Compound; Space group; System; Method; Remark; Result; expt.
InS2Ta; P-6m2; -; PBEsol; -; bulk modulus 61 GPa; -
BaMg4Pd2; P4_2/mnm; -; r2SCAN; -; formation energy -0.46 eV per atom; -
L12 GeNi3; Pm-3m; (110) slab, spin polarisation off; PBEsol; -; work function 4.77 eV; -
DyBeGe; P-6m2; -; r2SCAN; -; "shear modulus 87 GPa; Young's modulus 200 GPa"; -
GePd4Si; Pnma; (210) slab; r2SCAN; -; work function 4.84 eV; -
Sc4In2O9; P-3c1; -; r2SCAN; -; electronic permittivity by r2SCAN 4.33; -
rock-salt indium monoantimonide; Fm-3m; -; r2SCAN+rVV10; -; formation energy -0.06 eV per atom; InSb (F-43m): formation enthalpy -30.5 kJ/mol (298.15 K)
Ge7Ir12Sc2; P-6; -; r2SCAN; -; calculated band gap 0.00 eV; -
La2PbTe4; I-42d; (100) slab; r2SCAN; perhaps lowered by a distortion; surface energy 0.46 J/m²; -
Zr3WC4; Pm-3m; -; r2SCAN; -; "density 8.60 g/cm³; cohesive energy 7.60 eV/atom; states at Fermi level 0.305 per eV per atom"; -
KCuHfS3; Cmcm; (130) surface; r2SCAN+rVV10; -; surface energy 0.58 J/m²; -
Lu8Y7MoO24; P-3m1; -; r2SCAN0; -; "largest atomic moment 1.88 μB; magnetisation 0.00 T; lead of parallel spins over the best other order -1 meV per magnetic atom"; -
β1-Cu3Al; Fm-3m; (211) surface; r2SCAN; -; surface energy 1.65 J/m²; -
Ag3SbS4; Pmn21; -; HSEsol; -; magnetic moment 0.00 μB per atom; -
CdInLiPd; F-43m; -; r2SCAN; -; magnetic moment 0.00 μB per atom; -
Fe6GeV; P4/mmm; -; r2SCAN; -; "elongation of the equilibrium shape 1; flatness of the equilibrium shape 1.07; mean surface energy of the equilibrium shape 2.21 J/m²; formation energy of a 5 nm particle 0.138 eV per atom; sphericity of the equilibrium shape 0.97"; -